Crystal	Case	Theory	Isotropic ¹⁷O hyperfine coupling a [MHz]	Axial ¹⁷O hyperfine coupling b (A∥ = a + 2b) [MHz]	Quadrupole coupling eQVzz/h of ¹⁷O [MHz]	Net spin on the atom (in its Voronoi cell) [electrons]
baddeleyite-type hafnium oxide	Ta(Hf)–Nᵢ center, charge -3, spin 1/2, about C1 symmetry, nucleus: O with 1 Ta at 2.00 Å and 2 Hf at 2.03 Å, 2.0 Å from the atom with the most spin	DD-PBE0 on HSE06 geometries	-0.48	-3.69	2.10	0.035